Simulation summary

RPBE on r2SCAN+rVV10 geometries predicts that lone In adatom on a suspended 1H-MoS₂ sheet, one layer thick, with a 21.8° tilt boundary of pentagons and heptagons with S-S bonds (remark: not checked against measurements) has a barrier to pass through the sheet from where it lands of 2.43 eV.
rev-vdW-DF2 on r2SCAN+rVV10 geometries predicts that one Sn adatom on unsupported monolayer 1H-MoS₂ with both S sites of one vertical column occupied by O (remark: not checked against measurements; assumes that the spin changes freely) has a barrier to pass through the sheet from where it lands of 5.44 eV.
rev-vdW-DF2 on r2SCAN+rVV10 geometries predicts that one Cr atom on free-standing monolayer h-BN with a 21.8° tilt boundary of pentagons and heptagons, with B-B bonds (remark: not checked against measurements; assumes that the spin changes freely) has a barrier to pass through the sheet from where it lands (from above) of 2.28 eV and a barrier to pass through the sheet from where it lands (from below) of 2.10 eV.
rev-vdW-DF2 on r2SCAN+rVV10 geometries predicts that single Pd atom on freestanding 1T-SnS₂ monolayer with two S vacancies at nearest sites on opposite faces (remark: not checked against measurements) has a barrier to pass through the sheet from where it lands of 1.42 eV.
rev-vdW-DF2 on r2SCAN+rVV10 geometries predicts that one Zn atom on free-standing monolayer 1T-TiS2 with two S vacancies, one in each face and as close as they can be (remark: not checked against measurements; the empty opening is metastable) has a barrier to pass through the sheet from where it lands of 0.81 eV.
RPBE on rev-vdW-DF2 geometries predicts that one K atom on a free-standing trigonal-prismatic (1H) TaS₂ monolayer lacking one S atom in the upper face and the S atom directly beneath it (remark: not checked against measurements) has a barrier to pass through the sheet from where it lands of 4.60 eV.
RPBE on r2SCAN+rVV10 geometries predicts that single Mn adatom on a free-standing h-BN monolayer containing a single N vacancy (remark: not checked against measurements; the top is a crossing of two electronic states; assumes that the spin changes freely) has a barrier to pass through the sheet from where it lands (from above) of 2.73 eV and a barrier to pass through the sheet from where it lands (from below) of 2.73 eV.
r2SCAN+rVV10 gives single Ru atom on suspended h-BN monolayer with a tetravacancy centred on one N whose 6 edge atoms are each terminated by one H (remark: not checked against measurements; assumes that the spin changes freely) a barrier to pass through the sheet from where it lands of 0.85 eV.